Simulation summary

According to PBEsol, ordered Zr0.5Hf0.5O2 (P21/c, No. 14) (uniaxial [001] strain of -1.5%) has an average volume per atom of 13 Å^3/atom.
According to PBE, N11 Si6 Y3 (P4bm, No. 100) (external pressure of 1.5 GPa) has a volumetric strain of -1.044 %.
At the PBE level, ordered ZnS0.5Se0.5 (P63mc, No. 186) (remark: without LO-TO splitting) shows a highest Γ-point phonon frequency of 321 1/cm.
At the PBE level, Hf3NbO8 (P-4m2) (-1.6% biaxial strain in the (110) plane) (remark: doubtful: the average over energy may be far from the value at the Fermi level itself, and can even change the other way) shows a DOS within ~0.4 eV of E_F of 0.261 states/eV per atom.
According to r2SCAN, Hf2 Nb1 Si8 Ti5 (Pmm2, No. 25) has a lattice parameter a of 3.633 Å, a unit-cell parameter b of 7.466 Å, a c-axis length of 9.201 Å, a density ρ of 6.082 g/cm³, an average nearest-neighbor distance of 2.596 Å and a min. Nb–1NN distance of 2.652 Å.
Experiment gives unstrained HfO2 (phase not stated) an electronic permittivity of 4 (from refractive index squared) and a refractive index of 1.95 (infrared). According to PBEsol, rutile HfO2 (P42/mnm) (+2% uniaxial strain along [110]) has a wavenumber of the lowest-lying optical phonon at the Brillouin zone centre (negative if imaginary) of 95.99 1/cm, an average high-frequency dielectric constant of 4.712 and a long-wavelength index of refraction (isotropic average) of 2.171.
According to PBE, an isolated sheet of Ga2 In1 Li3 S6 (remark: doubtful: it includes the strain energy of another functional's geometry) has a formation enthalpy of -0.8 eV per atom.
At the rev-vdW-DF2 level, CrSe2 (P-3m1) (+1.5% biaxial strain in the (0001) plane) shows a DOS within ~0.2 eV of E_F of 0.586 states/eV per atom, a mean Fermi speed of 3.763 10⁵ m/s, a degree of spin polarisation around E_F of 68.23 %, a largest on-site spin moment of 2.513 μ_B, an E(ε) − E(0) of 3.188 meV/atom and an average in-plane stress (σ_xx + σ_yy)/2 (tensile > 0) of 1.795 GPa.
At the PBEsol level, an isolated sheet of Nb1 O8 W3 shows a DOS within ~0.2 eV of E_F of 0.111 states/eV per atom.
At the PBE level, TaVO4 (P-421m) (spins ferromagnetic) (remark: doubtful: it includes the strain energy of another functional's geometry) shows a formation enthalpy of -2.6 eV per atom.
According to PBE+U, Ag2 Ni3 O6 Pb2 (P-31m, No. 162) has a formation enthalpy of -0.7 eV per atom.
At the LDA level, rhombohedral KNbO3 (R3m) shows an energy difference ΔE with respect to the Amm2 phase of -0.05 meV/atom.
According to PBE, Mg1 O6 Sr2 W1 (I4/m, No. 87) ((001) plane strained biaxially by -2%) has an out-of-plane strain normal to (001) of 1.708 %.
According to MACE-MPA-0 (machine-learned potential), C4 Nb1 Ti3 (R-3m, No. 166) ((0001) plane strained biaxially by +2%) has an E(ε) − E(0) of 14.15 meV/atom and an average in-plane stress (σ_xx + σ_yy)/2 (tensile > 0) of 10.43 GPa.
At the rigid-ion Morse (force field) level, ilmenite-type MnSnO3 (R-3, No. 148) (under biaxial strain of +3% in the (0001) plane, other dimensions fixed) shows an E(ε) − E(0) of 23.49 meV/atom and an average in-plane stress (σ_xx + σ_yy)/2 (tensile > 0) of 9.660 GPa.
According to WC, Ag1 Au2 Sn1 (P-6m2, No. 187) has a DOS within ~0.2 eV of E_F of 0.509 states/eV per atom and a mean Fermi speed of 7.556 10⁵ m/s.